DFT results

Co on Hf's site in monoclinic HfO2 [P21/c] (charge +1, spin 1, about C1 symmetry, nucleus: Hf with 7 O at 2.03 to 2.24 Å, 3.11 Å from the atom with the most spin) was studied in DD-PBE0 on HSE06 geometries (remark: hardly checked against measurements for such a metal; a lower, rearranged state exists; the ground state is unsure; the isotropic part lacks core polarization), where its ¹⁷⁷Hf Fermi contact hyperfine interaction equals 6.11 MHz and its dipolar ¹⁷⁷Hf hyperfine coupling constant T (A∥ = a_iso + 2T) equals 0.56 MHz.